formula  system  method  remark  result
InGaZnO4 quenched into the amorphous state at 3 K ps⁻¹  O atom (of a hydroxyl; neighbours Ga at 1.95 Å (which has 5 O), In at 2.12 Å (6 O); H at 0.982 Å; 0.98 Å from the defect) at interstitial H (charge +1; as a hydroxyl; nearest metals Ga at 2.3 Å, Ga at 2.6 Å, In at 2.8 Å, Zn at 2.9 Å and In at 3.0 Å), 1 eV broadening, energies calibrated against the measured ZnO peak  r2SCAN with half a core hole  such values missed their lab check; a learned potential made the glass; includes a lasting rearrangement of the glass  E_onset (O K-edge, σ = 0.25 Mb) 533.32 eV; center of gravity of the O K-edge absorption from 528 to 548 eV 540.41 eV; X-ray absorption peak energy E_p (O K edge, 1st of 3 peaks) 535.1 eV; O K-edge absorption peak energy (2nd of 3 peaks) 539.1 eV; photon energy at the 3rd of 3 O K-edge absorption maxima 540.8 eV
amorphous oxide of In and Ga in the atomic ratio 1:2  O atom (neighbours Ga at 1.85 Å (which has 5 O), Ga at 1.93 Å (5 O), In at 2.18 Å (5 O)), defect-free, melt-quenched sample 1, broadened by 1 eV, energy scale aligned to the experimental peak of ZnO  LAK with a full core hole on r2SCAN geometries  such values missed their lab check; a learned potential made the glass  E_onset (O K-edge, σ = 0.25 Mb) 532.27 eV; center of gravity of the O K-edge absorption from 528 to 548 eV 538.66 eV; X-ray absorption peak energy E_p (O K edge, 1st of 3 peaks) 535.0 eV; O K-edge absorption peak energy (2nd of 3 peaks) 540.3 eV; photon energy at the 3rd of 3 O K-edge absorption maxima 544.2 eV
amorphous oxide of In and Zn in the atomic ratio 2:1  O atom (neighbours Zn at 1.99 Å (which has 4 O), In at 2.09 Å (5 O), In at 2.14 Å (5 O), In at 2.21 Å (6 O)), defect-free, melt-quenched sample 6, broadened by 1 eV, energy scale aligned to the experimental peak of ZnO  LAK with a full core hole on r2SCAN geometries  such values missed their lab check; a learned potential made the glass  E_onset (O K-edge, σ = 0.25 Mb) 531.76 eV; center of gravity of the O K-edge absorption from 528 to 548 eV 538.44 eV; X-ray absorption peak energy E_p (O K edge, 1st of 3 peaks) 534.4 eV; O K-edge absorption peak energy (2nd of 3 peaks) 536.1 eV; photon energy at the 3rd of 3 O K-edge absorption maxima 539.2 eV
amorphous Ga-Zn oxide (Ga:Zn = 5:1)  O atom (of a hydroxyl; neighbours Ga at 1.89 Å (which has 4 O), Zn at 2.02 Å (4 O), Zn at 2.20 Å (5 O); H at 1.007 Å; 1.01 Å from the defect) at interstitial H (charge +1; as a hydroxyl; nearest metals Ga at 2.4 Å, Zn at 2.5 Å, Zn at 2.5 Å, Ga at 2.6 Å and Ga at 2.8 Å), 1 eV broadening, energy scale calibrated to ZnO's measured peak  LAK with a full core hole on r2SCAN geometries  such values missed their lab check; a learned potential made the glass  E_onset (O K-edge, σ = 0.25 Mb) 534.35 eV; center of gravity of the O K-edge absorption from 528 to 548 eV 539.83 eV; X-ray absorption peak energy E_p (O K edge, 1st of 3 peaks) 536.5 eV; O K-edge absorption peak energy (2nd of 3 peaks) 539.1 eV; photon energy at the 3rd of 3 O K-edge absorption maxima 540.5 eV
In-Ga-Zn oxide (amorphous, 1:2:1 metal atomic ratio)  O atom (neighbours Ga at 1.88 Å (which has 4 O), Zn at 2.00 Å (4 O), Zn at 2.06 Å (4 O), In at 2.37 Å (7 O)), defect-free, melt-quenched sample 5, broadened by 1 eV, energy scale aligned to the experimental peak of ZnO  LAK with a full core hole on r2SCAN geometries  such values missed their lab check; a learned potential made the glass  E_onset (O K-edge, σ = 0.25 Mb) 532.26 eV; center of gravity of the O K-edge absorption from 528 to 548 eV 538.31 eV; X-ray absorption peak energy E_p (O K edge, 1st of 3 peaks) 534.5 eV; O K-edge absorption peak energy (2nd of 3 peaks) 537.6 eV; photon energy at the 3rd of 3 O K-edge absorption maxima 544.2 eV
amorphous oxide of Ga and Zn in the atomic ratio 1:2  O atom (neighbours Ga at 1.85 Å (which has 4 O), Zn at 1.92 Å (4 O), Zn at 1.94 Å (4 O)), defect-free, melt-quenched sample 1, broadened by 1 eV, energy scale aligned to the experimental peak of ZnO  LAK with a full core hole on r2SCAN geometries  such values missed their lab check; a learned potential made the glass  E_onset (O K-edge, σ = 0.25 Mb) 532.05 eV; center of gravity of the O K-edge absorption from 528 to 548 eV 538.69 eV; X-ray absorption peak energy E_p (O K edge, 1st of 5 peaks) 533.3 eV; O K-edge absorption peak energy (2nd of 5 peaks) 535.9 eV; photon energy at the 3rd of 5 O K-edge absorption maxima 539.7 eV; O K-edge XAS peak position (4th of 5 peaks) 541.9 eV
amorphous In-Ga-Zn oxide (In:Ga:Zn = 5:1:6)  O atom (neighbours Zn at 1.91 Å (which has 4 O), Zn at 1.97 Å (5 O), Zn at 2.05 Å (5 O), In at 2.06 Å (5 O)), defect-free, quenched sample 5, 1 eV broadening, energy scale calibrated to ZnO's measured peak  r2SCAN with a full core hole  such values missed their lab check; a learned potential made the glass  E_onset (O K-edge, σ = 0.25 Mb) 531.90 eV; center of gravity of the O K-edge absorption from 528 to 548 eV 538.69 eV; X-ray absorption peak energy E_p (O K edge, 1st of 2 peaks) 535.2 eV; O K-edge absorption peak energy (2nd of 2 peaks) 537.4 eV
In-Ga-Zn oxide (amorphous, 2:1:2 metal atomic ratio)  O atom (neighbours Ga at 1.88 Å (which has 4 O), In at 2.06 Å (4 O), In at 2.23 Å (6 O); 1.68 Å from the defect) at an O vacancy (charge +2; the missing O was bonded to 1 In, 1 Ga and 1 Zn; nearest metals Ga at 1.9 Å, Zn at 2.0 Å, In at 2.6 Å, Ga at 3.3 Å and Ga at 3.3 Å), 1 eV broadening, energies calibrated against the measured ZnO peak  r2SCAN with a full core hole  such values missed their lab check; a learned potential made the glass; includes a lasting rearrangement of the glass  E_onset (O K-edge, σ = 0.25 Mb) 531.54 eV; center of gravity of the O K-edge absorption from 528 to 548 eV 538.45 eV; X-ray absorption peak energy E_p (O K edge, 1st of 3 peaks) 533.3 eV; O K-edge absorption peak energy (2nd of 3 peaks) 535.4 eV; photon energy at the 3rd of 3 O K-edge absorption maxima 539.4 eV
In-Ga-Zn oxide (amorphous, 3:1:2 metal atomic ratio)  O atom (neighbours Ga at 1.87 Å (which has 4 O), Zn at 1.97 Å (4 O), In at 2.13 Å (5 O)), defect-free, melt-quenched sample 5, broadened by 1 eV, energy scale aligned to the experimental peak of ZnO  r2SCAN with half a core hole  such values missed their lab check; a learned potential made the glass  E_onset (O K-edge, σ = 0.25 Mb) 531.84 eV; center of gravity of the O K-edge absorption from 528 to 548 eV 538.75 eV; X-ray absorption peak energy E_p (O K edge, 1st of 3 peaks) 536.0 eV; O K-edge absorption peak energy (2nd of 3 peaks) 538.9 eV; photon energy at the 3rd of 3 O K-edge absorption maxima 545.8 eV
amorphous Ga2O3  O atom (neighbours Ga at 1.88 Å (which has 4 O), Ga at 1.90 Å (4 O), Ga at 1.94 Å (4 O); 2.56 Å from the defect) at an O vacancy (charge 0; the missing O was bonded to 3 Ga; nearest metals Ga at 1.4 Å, Ga at 1.8 Å, Ga at 2.2 Å, Ga at 2.8 Å and Ga at 3.0 Å), 1 eV broadening, energy scale calibrated to ZnO's measured peak  r2SCAN with half a core hole  such values missed their lab check; a learned potential made the glass  E_onset (O K-edge, σ = 0.25 Mb) 532.80 eV; center of gravity of the O K-edge absorption from 528 to 548 eV 539.18 eV; X-ray absorption peak energy E_p (O K edge, 1st of 3 peaks) 535.1 eV; O K-edge absorption peak energy (2nd of 3 peaks) 539.1 eV; photon energy at the 3rd of 3 O K-edge absorption maxima 542.4 eV
In-Ga-Zn oxide (amorphous, 5:1:3 metal atomic ratio)  O atom (neighbours Ga at 1.84 Å (which has 4 O), Zn at 1.94 Å (4 O), Zn at 2.20 Å (5 O), Zn at 2.40 Å (5 O); 3.26 Å from the defect) at an O vacancy (charge +2; the missing O was bonded to 2 In and 2 Zn; nearest metals Zn at 2.4 Å, In at 2.6 Å, Zn at 2.6 Å, In at 2.7 Å and In at 3.3 Å), 1 eV broadening, energies calibrated against the measured ZnO peak  r2SCAN with half a core hole  such values missed their lab check; a learned potential made the glass; includes a lasting rearrangement of the glass  E_onset (O K-edge, σ = 0.25 Mb) 531.49 eV; center of gravity of the O K-edge absorption from 528 to 548 eV 538.57 eV; X-ray absorption peak energy E_p (O K edge, 1st of 2 peaks) 535.0 eV; O K-edge absorption peak energy (2nd of 2 peaks) 537.6 eV
amorphous oxide of Ga and Zn in the atomic ratio 1:1  O atom (neighbours Ga at 1.85 Å (which has 4 O), Zn at 1.92 Å (4 O), Zn at 2.04 Å (5 O)), defect-free, melt-quenched sample 2, broadened by 1 eV, energy scale aligned to the experimental peak of ZnO  r2SCAN with a full core hole  such values missed their lab check; a learned potential made the glass  E_onset (O K-edge, σ = 0.25 Mb) 531.99 eV; center of gravity of the O K-edge absorption from 528 to 548 eV 538.57 eV; X-ray absorption peak energy E_p (O K edge, 1st of 4 peaks) 534.0 eV; O K-edge absorption peak energy (2nd of 4 peaks) 538.7 eV; photon energy at the 3rd of 4 O K-edge absorption maxima 542.4 eV; O K-edge XAS peak position (4th of 4 peaks) 546.1 eV